La2Rh6B (Fm-3m) by r²SCAN => real part ε1 of the complex permittivity for 633 nm light -0.47, absorptive part ε2 of the complex permittivity for 633 nm light 15
ZrPt6Zn (P4/mmm) by r²SCAN => real part ε1 of the complex permittivity for 633 nm light 9.2, absorptive part ε2 of the complex permittivity for 633 nm light 31
CdSnSb2 (I-42d, No. 122) by r2SCAN+rVV10 => real part ε1 of the complex permittivity for 633 nm light 8.1, absorptive part ε2 of the complex permittivity for 633 nm light 11
Ca8AuIn2 (C2/m, No. 12) by r²SCAN => real part ε1 of the complex permittivity for 633 nm light -6.8, absorptive part ε2 of the complex permittivity for 633 nm light 11
Sc4IrPd2Ag (R-3m, No. 166) by r²SCAN => real part ε1 of the complex permittivity for 633 nm light -3.5, absorptive part ε2 of the complex permittivity for 633 nm light 9.7
V6CoSi (Pm-3, No. 200) by r²SCAN => real part ε1 of the complex permittivity for 633 nm light -10, absorptive part ε2 of the complex permittivity for 633 nm light 34
ScC (Pnma, No. 62) by r²SCAN => real part ε1 of the complex permittivity for 633 nm light 5.0, absorptive part ε2 of the complex permittivity for 633 nm light 7.0
TiRhPt4 (C2/m, No. 12) by r²SCAN => real part ε1 of the complex permittivity for 633 nm light -6.1, absorptive part ε2 of the complex permittivity for 633 nm light 35
Ca6Mg2Rh (Fm-3m, No. 225) by r²SCAN => real part ε1 of the complex permittivity for 633 nm light -8.8, absorptive part ε2 of the complex permittivity for 633 nm light 5.2
Sc3BSb (Pm-3m) by r²SCAN => real part ε1 of the complex permittivity for 633 nm light 2.9, absorptive part ε2 of the complex permittivity for 633 nm light 17
MgFeP (P4/nmm, No. 129) by r²SCAN => real part ε1 of the complex permittivity for 633 nm light 15, absorptive part ε2 of the complex permittivity for 633 nm light 15
Ta3Nb8 (C2/m, No. 12) by r²SCAN => real part ε1 of the complex permittivity for 633 nm light -2.3, absorptive part ε2 of the complex permittivity for 633 nm light 14
Sr3Ag4Sb4 (Immm, No. 71) by r2SCAN+rVV10 => real part ε1 of the complex permittivity for 633 nm light 16, absorptive part ε2 of the complex permittivity for 633 nm light 9.8
Fe5Pt4Au (P4/mmm) by r²SCAN => real part ε1 of the complex permittivity for 633 nm light 0.06, absorptive part ε2 of the complex permittivity for 633 nm light 26
Ni6Ge2P (P-62m, No. 189) by r²SCAN => real part ε1 of the complex permittivity for 633 nm light -4.5, absorptive part ε2 of the complex permittivity for 633 nm light 25
Y2CuIn (P4/mmm, No. 123) by r²SCAN => real part ε1 of the complex permittivity for 633 nm light 0.61, absorptive part ε2 of the complex permittivity for 633 nm light 18